Simulation summary

Calculations on a neutral Li-site vacancy in tetragonal Ga₄LiRu in P4/mmm, tetragonal (24-atom cell, from the pure elements) with LDA (remark: doubtful: it includes the strain energy of another functional's geometry) yield a formation energy of 1.3 eV. With LDA, we obtain for the (001) surface plane of orthorhombic ordered Sn₀.₅Ge₀.₅ in Pmma, orthorhombic (18.5 Å film, hydrogen-capped) (remark: doubtful) a density of states within about 0.2 eV of the Fermi level of 0.040 states/eV per atom. Calculations on the (001) surface plane of monoclinic ordered Ge₀.₅Si₀.₅O₂ in P2₁, monoclinic (21.4 Å film) with PBEsol+D3(BJ) yield an ionization energy of 7.9 eV. Calculations on a Ta substitutional on Sr in C15 Pt₂Sr (1 in 8) with PBEsol yield a substitution energy of 3.2 eV. Calculations on a sheet of monoclinic Ga₃SSe₂ in Cm, monoclinic (2 layers) with LDA yield an ionization energy of 5.7 eV. With r2SCAN, we obtain for tetragonal LiPSe₄Zn in I-4, tetragonal (remark: doubtful: it includes the strain energy of another functional's geometry) a formation energy of -0.6 eV/atom. With MACE-MPA-0 (machine-learned potential), we obtain for rhombohedral BaNi₂Sb₂Ti in R3m, rhombohedral a volume of 23 Å³/atom. Calculations on monoclinic BiGe₂SbSe₅ in Cm, monoclinic with PBEsol yield a formation energy of -0.2 eV/atom.